First-principles data

W at the Ir(111)/bilayer graphene coincidence interface, one solute per 0.83 nm² of interface, 13:16 surface-cell match, rotation angle 13.9°, graphene under -0.5% and -0.5% in-plane strain; rev-vdW-DF2 (remark: the same calculation in r2SCAN missed its lab check; an idealized interface, with no sites tried inside the graphene); Rice-Wang change in the work of separation per solute atom (negative if embrittling) (solute on the graphene fracture surface): 9.59 eV
the aqueous oxidation of the Ge-Si bond of GeH2(SiH3)-SiH3 (a cluster model of SiGe) by H2O2 with HCl, 3 further explicit waters, etchant at 1 mol/L, its parts already together, one-step oxidation; LC-ωPBE-D3(BJ)/SMD//B3LYP-D4 (remark: this method missed its lab check; the change with temperature is unreliable; ωB97M-V's barriers for Ge and SiGe are far above those from measured etch rates); log10 of the Eyring rate per bond in s⁻¹ (80 °C, 1 mol/L of preassociated etchant): -10.5
β-Si3N4 (0001) surface without adsorbates, F atom (in C2F3; bonded to C; F-C 1.31 Å) of reacted hexafluorobutadiene (split into C2F3 (on N and Si), C2F2 (on N and Si) and F (on Si)), surface coverage 0.67 nm⁻²; HSE06 ΔSCF on r2SCAN+rVV10 geometries (remark: not checked against measurements; the surface is metastable, as it has a lower form; other products may be lower; less sure, as electrons probably drifted into a level that the hole pulls down); core-level F 1s binding-energy shift (relative to F bonded to C in gaseous C4F6, F-C 1.35 Å): 0.03 eV
In2O3 in the amorphous state, In atom (bonded to 6 O at 2.10 to 2.28 Å) (the higher in coupling of 2 such), pristine, quenched model 7; DFT (r2SCAN) (remark: such values missed their lab check, which had only other elements; a learned potential made the glass); quadrupole coupling C_Q of ¹¹⁵In: -133 MHz; field-gradient asymmetry η: 0.73